formula; case; theory; remark; adsorption energy of the intact molecule, negative when bound [eV]
methylated amorphous SiO2 (a model of SiOCH), with 2.8 Si-CH3 and 1.4 OH per nm²; isopropoxodimethylaluminium adsorbed, 1.45 nm² cell; rev-vdW-DF2//r2SCAN+rVV10; "not checked against measurements; one patch of a glass that a learned potential made; the slab may have a lower form"; -1.03